{"compound": "4H-CSi", "system": "O interstitial (O_i), 4H polytype, charge -1, spin 1/2, about Cs symmetry, nucleus: C with 4 Si at 1.86 to 1.87 Å, 1.86 Å from the atom with the most spin, mean of 2 alike", "method": "HSE06", "remark": "this charge is never the stable one; probably depends on the cell's size", "isotropic ¹³C hyperfine coupling constant [MHz]": 32.7, "dipolar ¹³C hyperfine coupling constant T (A∥ = a_iso + 2T) [MHz]": 0.81, "Voronoi atomic spin population ρ [electrons]": 0.028, "integrated s spin density inside the atomic PAW sphere [electrons]": 0.004}
{"compound": "cubic diamond (C)", "system": "substitutional Cl atom (Cl_C), charge 0, spin 3/2, about C2v symmetry, nucleus: C with 3 C at 1.48 to 1.49 Å and 1 Cl at 2.05 Å, with the most spin, mean of 2 alike", "method": "PBEsol on HSE06 geometries", "remark": "the ground state is unsure", "isotropic ¹³C hyperfine coupling constant [MHz]": 38.5, "dipolar ¹³C hyperfine coupling constant T (A∥ = a_iso + 2T) [MHz]": 21.3, "Voronoi atomic spin population ρ [electrons]": 0.514}
{"compound": "Si", "system": "complex of a substitutional Ga atom and the C interstitial (Ga_Si–C_i), charge 0, spin 1/2, about C2v symmetry, nucleus: C with 2 Si at 1.82 Å and 1 Ga at 1.92 Å, part of the defect and with the most spin", "method": "PBEsol on HSE06 geometries", "isotropic ¹³C hyperfine coupling constant [MHz]": 38.5, "dipolar ¹³C hyperfine coupling constant T (A∥ = a_iso + 2T) [MHz]": 37.6, "Voronoi atomic spin population ρ [electrons]": 0.441}
{"compound": "beta-N4Si3", "system": "C interstitial (C_i), charge +1, spin 1/2, about C1 symmetry, nucleus: C with 2 N at 1.36 to 1.50 Å and 1 Si at 1.82 Å, part of the defect and with the most spin", "method": "DD-PBE0 on HSE06 geometries", "isotropic ¹³C hyperfine coupling constant [MHz]": 99.1, "dipolar ¹³C hyperfine coupling constant T (A∥ = a_iso + 2T) [MHz]": 71.5, "Voronoi atomic spin population ρ [electrons]": 0.672}